{"compound": "RuAl", "space_group": "Pm-3m", "system": "step along [010] on the Al-ended (100) surface, unreconstructed, one layer high, from the vicinal (301) surface with terraces 8.9 Å wide, lowest-energy edge termination in PBEsol at midway chemical potentials, whose least coordinated atom is Al with 6 neighbours, with 0.5 more Al atoms per period than the crystal and its terraces would have, mean over the Al atoms with 9 neighbours within 3.09 Å", "method": "PBEsol", "outward relaxation perpendicular to the vicinal surface relative to the bulk-terminated position [Å]": -0.18, "average change from bulk in the lengths of bonds to neighboring atoms [%]": -2.3}
{"compound": "Ru", "space_group": "P63/mmc", "system": "step along [1-210] (that of faces tilted towards (10-10)) on the (10-11) surface, unreconstructed, terrace ending in a close pair of planes, one layer high, from the vicinal (40-43) surface with terraces 18.2 Å wide, second lowest-energy edge termination in PBEsol, whose least coordinated atom is Ru with 6 neighbours, for the Ru atom with 10 neighbours within 3.15 Å", "method": "PBEsol", "outward relaxation perpendicular to the vicinal surface relative to the bulk-terminated position [Å]": 0.02, "average change from bulk in the lengths of bonds to neighboring atoms [%]": -0.5, "ε_d − E_F (occupied states only) [eV]": -2.97}
{"compound": "MoSi2", "system": "step along [1-11] on the (110) surface, C11b structure, unreconstructed, one layer high, from the vicinal (4 3 -1) surface with terraces 13.7 Å wide, third lowest-energy edge termination in PBEsol at midway chemical potentials, whose least coordinated atom is Mo with 5 neighbours, with 1 fewer Si atom per period than the crystal and its terraces would have, mean over the Mo atoms with 8 neighbours within 3.13 Å", "method": "PBEsol", "outward relaxation perpendicular to the vicinal surface relative to the bulk-terminated position [Å]": -0.08, "average change from bulk in the lengths of bonds to neighboring atoms [%]": -0.8, "ε_d − E_F (occupied states only) [eV]": -2.33}
{"compound": "Mo", "space_group": "Im-3m", "system": "[001]-oriented step edge on the (110) face, vicinal (310), 4.4 Å terraces, step height 1 ML, no reconstruction, Mo site with CN = 13 for r_cut = 3.25 Å", "method": "PBEsol", "outward relaxation perpendicular to the vicinal surface relative to the bulk-terminated position [Å]": 0.03, "average change from bulk in the lengths of bonds to neighboring atoms [%]": -0.5, "ε_d − E_F (occupied states only) [eV]": -2.92}